DFT results

Calculations on threefold-coordinated Ge atom bonded to two Ge and one O, close to the GeO2/Ge(001) interface (0.9 Å into the Ge from interface 1, total charge +1, reaction: Ge-H + H in a bond of the channel → bare Ge + H2) with r2SCAN + transition-state theory with a kT/h prefactor (remark: one path at one site in one model; more than one step, with one saddle converged; not checked against measurements) yield a log10 of the ZPE-corrected forward rate constant in s⁻¹ at 125 °C of -1.9, a log10 of the ZPE-corrected forward rate constant in s⁻¹ at 400 °C of 4.4, a common logarithm of the zero-point-corrected back-reaction rate in s⁻¹ at 125 °C of -1.1 and a common logarithm of the zero-point-corrected back-reaction rate in s⁻¹ at 400 °C of 4.8. With HSE06 + transition-state theory with a kT/h prefactor, we obtain for an O vacancy near the interface of Al2O3 on Ga-terminated GaAs(001) (5.8 Å into the amorphous Al2O3 from interface 1, the upper cation-terminated (001) face of GaAs against Al2O3, total charge +1, reaction: H in the O vacancy → the vacancy + H on a nearby anion) (remark: one path at one site in one model; an end point may not be fully relaxed; not checked against measurements) a log10 of the ZPE-corrected forward rate constant in s⁻¹ at 125 °C of -14.3, a log10 of the ZPE-corrected forward rate constant in s⁻¹ at 400 °C of -3.0, a common logarithm of the zero-point-corrected back-reaction rate in s⁻¹ at 125 °C of 10.1 and a common logarithm of the zero-point-corrected back-reaction rate in s⁻¹ at 400 °C of 11.5.